When a surface Ru atom (bonded to 9 Ru, and to Ta of the adsorbate; level with the adsorbate-free surface's top heavy atom) beside intact adsorbed Ta(NMe2)5 on clean Ru(0001) surface (surface concentration Γ = 0.99 nm⁻²) is calculated with r2SCAN+rVV10 (remark: at best metastable, as a reacted form is lower), the smallest bonded Ru–Ru distance is 2.58 Å, the d_max(Ru–Ru) is 2.77 Å and the Ru–Ta bond length to the adsorbate is 2.73 Å.